First-principles data

According to MACE-MPA-0 (machine-learned potential), K substituting for La in MgLa2GeO6 in R-3 (1 in 6) has a substitution energy of 7.0 eV.
According to GGA-PBEsol, Rb substituting for Cs in CsAuH3 in I4/mmm (1 in 6) has a substitution energy of 0.1 eV.
According to PET-OMAD-S (machine-learned potential), Si replacing Ga (Si_{Ga}) in Ba₂Pt₅Ga₄ in Fmmm, No. 69 (sublattice concentration 1/12) has a substitution energy of -0.2 eV.
At the GGA-PBEsol level, Sc substituting for Nb in Nb2CrFe3 in P63/mmc (1 in 12) shows a substitution energy of 0.1 eV.
At the vdW-DF level, C replacing N (C_{N}) (next to 2 Hf, 2 Ti and 2 Zr) in HfZr₂TiN₂ in Amm2, No. 38 (sublattice concentration 1/8) (remark: doubtful: it includes the strain energy of another functional's geometry) shows a substitution energy of 1.8 eV.
At the r2SCAN+SOC level, Ta replacing W (Ta_{W}) in tungsten diphosphide in C2/m, No. 12 (sublattice concentration 1/12) (remark: doubtful: it includes the strain energy of another functional's geometry) shows a substitution energy of -0.9 eV.
At the rVV10 level, As replacing S (As_{S}) (site 8 of 8) in Hf₂ZrTiS₈ in P1, No. 1 (sublattice concentration 1/16) (remark: doubtful: it relaxed to a cell whose proportions differ from the given one's by over 8%) shows a substitution energy of 2.7 eV.
At the HSE06 hybrid DFT level, Ba replacing Hf (Ba_{Hf}) in cubic hafnium(IV) nitride in I-43d, No. 220 (sublattice concentration 1/12) shows a substitution energy of 6.4 eV.
At the GGA-PBEsol level, Bi replacing Te (Bi_{Te}) (site 1 of 3) in Ag₂SnTe₃ in Fdd2, No. 43 (sublattice concentration 1/12) shows a substitution energy of 0.5 eV.
According to HSE06 hybrid DFT, Pb replacing Ga (Pb_{Ga}) in Fr₂AgGaF₆ in Fm-3m, No. 225 (sublattice concentration 1/4) (remark: doubtful: it includes the strain energy of another functional's geometry) has a substitution energy of 3.7 eV.
According to GGA-PBEsol, Mg replacing Al (Mg_{Al}) (next to 5 As and 1 P) in GaAl₆P₃As₄ in C2/m, No. 12 (sublattice concentration 1/18) has a substitution energy of -0.2 eV.
At the HSE06 hybrid DFT level, Ni replacing Cu (Ni_{Cu}) in quadruple perovskite NaCu₃V₄O₁₂ (sublattice concentration 1/6) shows a substitution energy of -5.1 eV.
At the r2SCAN meta-GGA level, Fe substituting for Ta (site 2 of 2) in SrTa4O11 in P6322 (1 in 8) shows a substitution energy of 8.1 eV.
According to GGA-PBEsol, Co replacing Hg (Co_{Hg}) in coloradoite (mercuric telluride) (sublattice concentration 1/16) has a substitution energy of 1.1 eV.
At the GGA-PBEsol level, In replacing Cd (In_{Cd}) (next to 2 S and 2 Se) in Cd₄S₃Se in P-4m2, No. 115 (sublattice concentration 1/16) shows a substitution energy of 0.7 eV.
At the PET-OMat-S (machine-learned potential) level, Se substituting for C (site 1 of 2) in W2C in P-31m (1 in 9) shows a substitution energy of 4.6 eV.
According to AM05, N replacing O (N_{O}) (next to 2 Zr) in PZT 50/50 in Cm, No. 8 (sublattice concentration 1/18) (remark: doubtful: it includes the strain energy of another functional's geometry) has a substitution energy of 5.1 eV.
At the HSE06 hybrid DFT level, Zr replacing Sc (Zr_{Sc}) (8-fold site) in Sc₄IrPt₂Zn in R-3m, No. 166 (sublattice concentration 1/16) shows a substitution energy of 0.6 eV.
At the PBEsol+D3(BJ) level, S replacing Se (S_{Se}) in skippenite (Bi₂Se₂Te) (sublattice concentration 1/14) (remark: doubtful: it includes the strain energy of another functional's geometry) shows a substitution energy of -0.1 eV.
At the r2SCAN meta-GGA level, Ba substituting for Ca in CaZr2TeO8 in Cmmm (1 in 4) shows a substitution energy of 2.4 eV.
According to r2SCAN meta-GGA, Cl replacing S (Cl_{S}) in MgCdSTe in I2₁2₁2₁, No. 24 (sublattice concentration 1/8) has a substitution energy of 0.8 eV.
At the vdW-DF2 level, Pb replacing In (Pb_{In}) (site 6 of 7) in In₇GaAs₆Sb₂ in Pm, No. 6 (sublattice concentration 1/14) (remark: doubtful: it includes the strain energy of another functional's geometry) shows a substitution energy of 0.7 eV.
According to PET-MAD-S 1.6 (machine-learned potential), Y replacing La (Y_{La}) in La₂ScPd₄Sb₃ in C222, No. 21 (sublattice concentration 1/6) has a substitution energy of 0.5 eV.
At the DFT-LDA level, P substituting for As in a sheet of SnAs (1 in 18) shows a substitution energy of 0.1 eV.